crystal	symmetry	system	functional	remark	result	measured
SrAlGeH	#156	(10-10) biaxial strain, ε = +2%	rev-vdW-DF2	-	hole mass (harmonic mean over directions) 0.270 m_e; energy relative to the unstrained cell 4.739 meV/atom; mean in-plane stress, positive in tension 1.862 GPa	-
Ba2SnTe3	#15	at 3 GPa	PBEsol	-	hole mass (harmonic mean over directions) 0.794 m_e	-
ZnCd3S4	#6	-	r2SCAN	-	hole mass (harmonic mean over directions) 0.463 m_e; median energy of the optical transitions 6.340 eV	-
PbI2	-	2D form, biaxially strained in plane by +0.5%	LDA	-	hole mass (harmonic mean over directions) 0.948 m_e	-
Bi2Te3O10	C2/c	-0.75% biaxial strain in the (001) plane	r2SCAN	-	hole mass (harmonic mean over directions) 1.679 m_e; energy relative to the unstrained cell 0.572 meV/atom; mean in-plane stress, positive in tension -0.473 GPa	-
Sr2MgSe3	Immm	-	PBEsol	-	hole mass (harmonic mean over directions) 0.393 m_e	-
Cu2CdSiSe2Te2	#5	-1% [001] uniaxial strain	PBEsol	-	hole mass (harmonic mean over directions) 0.136 m_e; energy relative to the unstrained cell 0.338 meV/atom; uniaxial stress, positive in tension -0.414 GPa	-
NS3F	#7	-	PBEsol+D3(BJ)	doubtful	hole mass (harmonic mean over directions) 3.205 m_e	-
CdAl2O4	Imma	+4.5% biaxial strain in the (001) plane	r2SCAN	-	hole mass (harmonic mean over directions) 1.100 m_e; energy relative to the unstrained cell 32.34 meV/atom; mean in-plane stress, positive in tension 10.10 GPa	-
CH7N7O4	Pc	at 2 GPa	LDA	doubtful	hole mass (harmonic mean over directions) 4.167 m_e	-
ilmenite CdSnO3	#148	-	r²SCAN+D3(BJ)-ATM	doubtful	hole mass (harmonic mean over directions) 2.651 m_e	-
BeOsSi	#107	-	r2SCAN	-	hole mass (harmonic mean over directions) 0.298 m_e	-
Al2TeS4	#12	under +4.5% shear between [010] and [100]	rMS-RPBEl	-	hole mass (harmonic mean over directions) 1.040 m_e	-
CuFeBr2I2	#1	(001) biaxial strain, ε = +1%	HSE06	-	hole mass (harmonic mean over directions) 2.259 m_e; largest spin moment on one atom 3.931 μB; energy relative to the unstrained cell 0.114 meV/atom; mean in-plane stress, positive in tension 0.047 GPa	-
KGaTe2	#66	-	WC	-	hole mass (harmonic mean over directions) 0.944 m_e	-
Be2SbN3	#36	-	r2SCAN	-	hole mass (harmonic mean over directions) 0.615 m_e	-
AlAsSiS	#156	-	rev-vdW-DF2	-	hole mass (harmonic mean over directions) 0.422 m_e; shear modulus (Hill average) 20.58 GPa; Young's modulus (Hill average) 51.36 GPa; elastic constant C11 122.6 GPa; elastic constant C12 27.67 GPa	-
BaSe2Mo2O11	#36	+2.25% (010) biaxial strain, out-of-plane dimension fixed	r2SCAN	doubtful	hole mass (harmonic mean over directions) 4.147 m_e	-
C7H6N2	#4	at 0.5 GPa	r2SCAN	doubtful	hole mass (harmonic mean over directions) 5.928 m_e	-
Li2TaNbO6	#44	-	AM05	-	hole mass (harmonic mean over directions) 1.651 m_e	-
MgCdSn2O6	#146	-	r2SCAN	-	hole mass (harmonic mean over directions) 2.214 m_e	-
C10H6Tl2F4N4	#12	at 2 GPa	N12	doubtful	hole mass (harmonic mean over directions) 2.294 m_e	-
FeSbTe	P21/c	-	AM05	-	hole mass (harmonic mean over directions) 0.860 m_e	-
GeIF3	#36	at 3 GPa	rVV10	doubtful	hole mass (harmonic mean over directions) 1.079 m_e	-
PbZn2O3	#71	-	WC	doubtful	hole mass (harmonic mean over directions) 0.899 m_e	-
SnMgSSe	-	2D form, biaxially strained in plane by +1.5%	r2SCAN	-	hole mass (harmonic mean over directions) 1.486 m_e; energy relative to the unstrained cell 4.840 meV/atom; mean in-plane stress, positive in tension 1.452 N/m	-
wurtzite GaP	#186	at 4 GPa	r2SCAN	-	hole mass (harmonic mean over directions) 0.299 m_e	GaP (zincblende, F-43m) at ambient pressure: hole mass = 0.5 m_e (300 K)
InSeI	#156	in the InSeBr lattice	WC	-	hole mass (harmonic mean over directions) 0.649 m_e	-
Sr2TeSeV4O16	#12	at 1.5 GPa	PBEsol	doubtful	hole mass (harmonic mean over directions) 2.548 m_e	-
Sr2Cu2Cr2TeS5	Pm	-	HSEsol	doubtful	hole mass (harmonic mean over directions) 1.028 m_e	-
YAgSSe	#4	-	r2SCAN	-	hole mass (harmonic mean over directions) 0.563 m_e	-
SiH4	#217	(111) biaxial strain, ε = -0.8%	LDA	-	hole mass (harmonic mean over directions) 0.853 m_e; energy relative to the unstrained cell 0.259 meV/atom; mean in-plane stress, positive in tension -0.209 GPa	-